crystal, space group, system, functional, remark, WF [eV]
In2IrBa, R3m, "(11-20) face, 7.0 Å film", DFT-HSE06, -, 2.6
ZnY3N, Cmcm, "(100) face, 5.3 Å film", DFT (LDA), -, 2.1
CoLaBN, P4/nmm, "(100) face, 9.2 Å film", DFT-PBEsol, -, 3.1
AuCaBa2, R3m, "(11-20) face, 8.9 Å film", DFT-r2SCAN, -, 2.3
MgGa5, C2/m, "(110) surface, 11.0 Å film", DFT-PBEsol, -, 4.2
AlGa2Zr6, -, "(10-10) thin film, about 13 Å thick (on the ordered crystal's own axes), with In for the outermost Ga", WC, -, 3.6
Mg3YCu3, -, "(0001) film, about 9 Å thick (on the ordered crystal's own axes), with Cd for the outermost Mg", DFT-PBEsol, -, 3.9
Mo4W2Ta, Cm, "(010) face, 6.3 Å film", DFT-r2SCAN, -, 4.1
AlPdTi, P63/mmc, "(10-10) face, 15.4 Å film", MS-B86bl, -, 4.7
Y7Pt2Se2, Imm2, "(010) surface, 22.6 Å film", DFT-PBEsol, -, 3.6
BiAuPd4Mg2, R-3m, "(11-20) face, 11.3 Å film", HSE12s, -, 4.3
ZnHf2N, -, "(11-20) thin film, about 10 Å thick (on the ordered crystal's own axes), with Mn for the outermost Zn", DFT-HSE06, doubtful, 3.2